Crystal  Symmetry  Case  Method  Remark  Result
2H-MoSe2  P63/mmc  interstitial P, with the pure elements as reservoirs  HSE  a lower state may be missing; not checked against measurements  formation energy with Fermi level in mid gap 2.44 eV; most stable charge with Fermi level in mid gap -1 e; formation energy with Fermi level at valence band top (charge 0) 2.78 eV; formation energy with Fermi level at valence band top (charge -1) 3.15 eV
orthorhombic lead zirconate  -  point defect Y_Pb, Wyckoff 4h site, 8 O neighbours at 2.73 Å on average, chemical potentials of the pure elements  HSE  a hybrid suits this metal reservoir poorly; not checked against measurements  formation energy with Fermi level in mid gap -5.89 eV; most stable charge with Fermi level in mid gap 1 e; formation energy with Fermi level at valence band top (charge +1) -7.83 eV; formation energy with Fermi level at valence band top (charge -1) -0.61 eV
anatase (titanium dioxide)  -  point defect B_Ti, μ_i = μ_i(pure element) for every species  r2SCAN with HSE06 band edges  not checked against measurements  formation energy with Fermi level in mid gap 5.36 eV; most stable charge with Fermi level in mid gap -1 e
tungsten trioxide  P21/c  point defect As_W, μ_i = μ_i(pure element) for every species  r2SCAN with HSE06 band edges  not checked against measurements  formation energy with Fermi level in mid gap 6.69 eV; most stable charge with Fermi level in mid gap -1 e
wurtzite beryllium oxide  P63mc  point defect La_Be, μ_i = μ_i(pure element) for every species  HSE  a hybrid suits this metal reservoir poorly; not checked against measurements  formation energy with Fermi level in mid gap 5.85 eV; most stable charge with Fermi level in mid gap 1 e; formation energy with Fermi level at valence band top (charge +1) 1.07 eV
rutile tin dioxide  P42/mnm  point defect H_O, μ_i = μ_i(pure element) for every species  rev-vdW-DF2 with HSE06 band edges  not checked against measurements  formation energy with Fermi level in mid gap 2.56 eV; most stable charge with Fermi level in mid gap 1 e
3R-molybdenum disulfide  -  point defect Ni_i, μ_i = μ_i(pure element) for every species  HSE  a lower state may be missing; a hybrid suits this metal reservoir poorly; not checked against measurements  formation energy with Fermi level in mid gap 0.52 eV; most stable charge with Fermi level in mid gap 0.00 e; formation energy with Fermi level at valence band top (charge +1) 0.00 eV; formation energy with Fermi level at valence band top (charge 0) 0.52 eV
Si2CN4  Aea2  S on N's site, on the 8b site with 1 C neighbours at a mean 1.21 Å, with the pure elements as reservoirs  HSE  not checked against measurements  formation energy with Fermi level in mid gap 2.51 eV; most stable charge with Fermi level in mid gap 0.00 e; formation energy with Fermi level at valence band top (charge +1) -0.16 eV; formation energy with Fermi level at valence band top (charge 0) 2.51 eV; formation energy with Fermi level at valence band top (charge -1) 6.22 eV
sphalerite zinc selenide  -  point defect S_Se, μ_i = μ_i(pure element) for every species  HSE  not checked against measurements  formation energy with Fermi level in mid gap -0.18 eV; most stable charge with Fermi level in mid gap 0.00 e; formation energy with Fermi level at valence band top (charge 0) -0.18 eV
polar orthorhombic zirconia  -  point defect C_Zr, μ_i = μ_i(pure element) for every species  rev-vdW-DF2 with HSE06 band edges  not checked against measurements  formation energy with Fermi level in mid gap 8.62 eV; most stable charge with Fermi level in mid gap 0.00 e
ferroelectric LiTaO3  R3c  Zn on Li's site, with the pure elements as reservoirs  r2SCAN with HSE06 band edges  not checked against measurements  formation energy with Fermi level in mid gap 1.15 eV; most stable charge with Fermi level in mid gap 1 e
4H-SiC  P63mc  B on Si's site, on the 2b site with 4 C neighbours at a mean 1.89 Å, with the pure elements as reservoirs  rev-vdW-DF2 with HSE06 band edges  not checked against measurements  formation energy with Fermi level in mid gap 1.44 eV; most stable charge with Fermi level in mid gap -1 e